DFT results

Compound  Space group  Method  Result  experiment
rhombohedral NaCeMnWO₆  R3m  r2SCAN+U  largest sphere-integrated spin magnetisation 4.06 μB  -
LuMn2O5  Pbam  r2SCAN+U  ΔE_hull 0.0 meV per atom; volumetric mass density 7.10 g/cm³  density 7.05 g/cm³ (X-ray)
Ti3Nb2MoB4  Amm2  r2SCAN  C44 181 GPa; C55 172 GPa; C66 194 GPa  -
monoclinic HgSn₃SbAs  P2₁/m  r2SCAN+rVV10  C11 77.3 GPa; C12 54.5 GPa; C13 26.1 GPa; C22 79.6 GPa; C23 21.8 GPa; C33 125 GPa  -
trigonal Nb₃Cl₈  P3̄m1  r2SCAN+rVV10  electron density-of-states effective mass 9.7 m₀; effective density of states in the conduction band at 300 K 7.5e+20 per cm³; energy of the next same-spin conduction band above the lowest conduction band 0.28 eV; effective mass of holes 5.1 m₀; mh* (DOS) 3.9 m₀; hole effective density of states (Nv) at 300 K 1.9e+20 per cm³  -
orthorhombic Ca₂Au₄Al₅  Fmmm  r2SCAN  hyperbolic bandwidth 0.00 eV; average interband dielectric loss factor ε″ over the 800–2500 nm band 39  -
monoclinic La₂Y₃S₄  C2/m  r2SCAN  absorption cross section per unit volume of a small sphere in water from 400 to 700 nm 40 μm²/μm³; absorption cross section per unit volume of a small sphere in water from 700 to 1350 nm 7.4 μm²/μm³  -
ScCoPdSn  F-43m  r2SCAN  plasma frequency 3.04 eV; square root of the mean-square Fermi velocity 3.94 ×10⁵ m/s; λ × ρ0 22.1 ×10⁻¹⁶ Ω m²  -
PtSnSi  R-3m  r2SCAN  intensity reflection coefficient at 450 nm 56 %; intensity reflection coefficient at 550 nm 64 %; intensity reflection coefficient at 633 nm 72 %; intensity reflection coefficient at 650 nm 73 %  -
orthorhombic GdOsB₄  Pbam  r2SCAN  slope of ln(magnetic moment) vs. ln(volume) 0.02; bulk modulus of elasticity 239 GPa  -
rhombohedral Rb₈Br₅Cl₃  R3̄m  r2SCAN+rVV10  closest Rb–Cl contact distance 3.31 Å; closest Rb–Br contact distance 3.37 Å  -
cubic MoMnAs  F4̄3m  r2SCAN  mean atomic volume 14.7 Å^3/atom  -
K3Sc(IO3)6  P-1  r2SCAN  K 3p electron count per atom (filled states) 6.0; normalized first moment of the occupied K 3p projected density of states about the VBM -10.96 eV; Sc 3d electron count per atom (filled states) 1.1; normalized first moment of the occupied Sc 3d projected density of states about the VBM -3.04 eV; I 5p electron count per atom (filled states) 2.2; normalized first moment of the occupied I 5p projected density of states about the VBM -4.97 eV  -
orthorhombic YMgAl  Imma  r2SCAN  Y 4d partial density of states at the Fermi level per eV per Y atom 1.14; Al 3p partial density of states at the Fermi level per eV per Al atom 0.38  -
tetragonal ScVRh₄Ga₂  P4/mmm  r2SCAN  unscreened Drude ħω_p 3.01 eV; minimum unscreened plasma energy over polarizations 2.93 eV; lowest plasmon energy ħω_pl 14.49 eV; solar absorptance at zero transmittance 48 %; VLT (10 nm film) 27 %; hyperbolic bandwidth 0.00 eV  -
monoclinic V₃Mo₆Cr₂  C2/m  r2SCAN  C11 315 GPa; C12 128 GPa; C13 152 GPa; C22 321 GPa; C23 143 GPa; C33 330 GPa  -
CaAuInGa  Amm2  r2SCAN  C44 30.0 GPa; C55 41.9 GPa; C66 57.2 GPa  -
orthorhombic CaLa₂Au₃  Cmmm  r2SCAN  plasma frequency 4.62 eV; square root of the mean-square Fermi velocity 5.38 ×10⁵ m/s; λ × ρ0 13.2 ×10⁻¹⁶ Ω m²; min. plasma freq. 3.91 eV; largest principal plasma frequency 5.08 eV; ρλ product along the best axis 11.6 ×10⁻¹⁶ Ω m²  -
triplite LiCu(SO₄)F  -  r2SCAN+U  fluorine electric field gradient (Vzz) 7.93 ×10²¹ V/m²; F quadrupolar asymmetry parameter ηQ 0.38  -
orthorhombic Y₃Pd₅  Cmcm  r2SCAN  imaginary part of the interband dielectric function at 0.5 eV 63; imaginary part of the interband dielectric function at 0.75 eV 36; imaginary part of the interband dielectric function at 1 eV 32; imaginary part of the interband dielectric function at 1.25 eV 26; imaginary part of the interband dielectric function at 1.5 eV 20; imaginary part of the interband dielectric function at 2 eV 15  -
rhombohedral K₂PuPd₃H₁₂  R3̄m  r2SCAN  closest Pd–H contact distance 1.66 Å; closest Pu–H contact distance 2.30 Å; closest K–H contact distance 2.49 Å  -
rhombohedral Cs₄MnAs₂Cl₁₂  R3̄m  r2SCAN+U+rVV10  separation of the two highest valence bands in the VBM spin channel 0.15 eV  -
orthorhombic LiPbPaS₄  Imma  r2SCAN+SOC  valence-band spin-splitting energy 0.00 meV; valence-band spin-splitting coefficient α 0.00 eV Å; SOC-induced conduction-band spin splitting 0.00 meV; CB spin-splitting coefficient α 0.00 eV Å  -
hexagonal Cs₄RbKSb₂  P6̄m2  r2SCAN+rVV10  mean atomic volume 50.4 Å^3/atom  -